Calculations on Ruddlesden–Popper Sr3Ti2O7 (space group I4/mmm) (+0.8% biaxial strain in the (001) plane) with DFT (LDA) yield a strain energy Es of 1.481 meV atom⁻¹ and an average in-plane normal stress (+ tensile, − compressive) of 2.631 GPa.

Calculations on Pb3SnSTe3 (space group No. 160) (-2% uniaxial strain along [0001]) with r2SCAN+rVV10 yield a strain energy Es of 1.671 meV atom⁻¹ and a uniaxial stress (tension positive) of -0.849 GPa.

Calculations on ZnS (space group No. 156) (-1% biaxial strain in the (11-20) plane) with DFT-PBEsol yield a strain energy Es of 1.705 meV atom⁻¹ and an average in-plane normal stress (+ tensile, − compressive) of -1.428 GPa.

With DFT-PBEsol, we obtain for wurtzite BeS (+2% biaxial strain in the (0001) plane) a strain energy Es of 7.836 meV atom⁻¹ and an average in-plane normal stress (+ tensile, − compressive) of 4.347 GPa.

Calculations on Sr4Sc4In3Ga (space group No. 107) (-1% uniaxial strain along [110]) with HISS yield a strain energy Es of 0.747 meV atom⁻¹ and a uniaxial stress (tension positive) of -0.739 GPa.

With DFT (r2SCAN), we obtain for NaMgBN2 (space group No. 119) (-0.75% uniaxial strain along [001]) a strain energy Es of 0.213 meV atom⁻¹ and a uniaxial stress (tension positive) of -0.594 GPa.

With rVV10, we obtain for ZrS3 (space group No. 11) (-1.5% uniaxial strain along [010]) a strain energy Es of 2.067 meV atom⁻¹ and a uniaxial stress (tension positive) of -2.082 GPa.

Calculations on zinc-blende InP (+1.6% uniaxial strain along [110]) with PET-MAD-S 1.6 (machine-learned potential) yield a strain energy Es of 1.394 meV atom⁻¹ and a uniaxial stress (tension positive) of 1.185 GPa.

With EAM (force field), we obtain for Pd4PtAg4 (space group No. 139) (+2% uniaxial strain along [001]) a strain energy Es of 1.336 meV atom⁻¹ and a uniaxial stress (tension positive) of 1.405 GPa.

With DFT (LDA), we obtain for K2Li2SeTe (space group P4mm) (+2.4% uniaxial strain along [110], other dimensions held) a strain energy Es of 2.301 meV atom⁻¹ and a uniaxial stress (tension positive) of 1.188 GPa.

With DFT (r2SCAN), we obtain for SnGe3Si6 (space group No. 160) (+2.4% biaxial strain in the (0001) plane) a strain energy Es of 14.65 meV atom⁻¹ and an average in-plane normal stress (+ tensile, − compressive) of 4.210 GPa.

Calculations on In3GaSe4 (space group R3m) (+3% biaxial strain in the (0001) plane) with r2SCAN+D3(BJ) yield a strain energy Es of 13.42 meV atom⁻¹ and an average in-plane normal stress (+ tensile, − compressive) of 2.423 GPa.

With PET-OMat-S+D3(BJ) (machine-learned potential), we obtain for rhombohedral Bi2Te3 (space group No. 166) (-3.6% uniaxial strain along [1-100], other dimensions held) a strain energy Es of 9.540 meV atom⁻¹ and a uniaxial stress (tension positive) of -2.579 GPa.

With BEEF-vdW, we obtain for BaSr3SbBr5 (space group No. 44) (-0.8% biaxial strain in the (010) plane) a strain energy Es of 0.768 meV atom⁻¹ and an average in-plane normal stress (+ tensile, − compressive) of -0.373 GPa.

Calculations on Al3NPAs (space group P3m1) (+1% biaxial strain in the (11-20) plane, other dimensions held) with DFT-PBEsol yield a strain energy Es of 2.369 meV atom⁻¹ and an average in-plane normal stress (+ tensile, − compressive) of 2.191 GPa.

Calculations on InAl4P4As (space group No. 160) (+1% uniaxial strain along [1-100]) with MACE-MPA-0 (machine-learned potential) yield a strain energy Es of 0.753 meV atom⁻¹ and a uniaxial stress (tension positive) of 1.087 GPa.